Computed values

Task: estimate the DFT (PBEsol) result for ordered ZnSe₀.₅S₀.₅ [Cm].
Answer: energy of mixing from ZnSe and ZnS in the P63mc structure 10.30 meV/atom